Computed values

Within r2SCAN, Mo1 N4 Sc2 (P2/c) is found to have an E_f of -1.19 eV per atom.

Within r²SCAN+rVV10, LaPO4 (Pnma) (no spin) is found to have an E_f of -3.30 eV per atom. When LaPO4 (monoclinic, P21/c) is measured, the formation enthalpy is -1912.5 kJ/mol (298 K).

Within r²SCAN+rVV10, Ru1 S1 Te1 (Pbca) is found to have an E_f of -0.51 eV per atom.

Within r2SCAN, C1 Sn4 (P6/m) is found to have an E_f of 0.14 eV per atom.

Within r2SCAN, Al1 Ba1 O4 Rh1 (R-3m) is found to have an E_f of -2.33 eV per atom.

Within r²SCAN+U, Al3 Cu4 Fe1 O8 (P-3m1) is found to have an E_f of -2.09 eV per atom.

Within r²SCAN+rVV10, Zn2TeS (P41212) is found to have an E_f of -0.66 eV per atom.

Within r2SCAN, Al3 Cu1 O6 (R-3) is found to have an E_f of -2.59 eV per atom.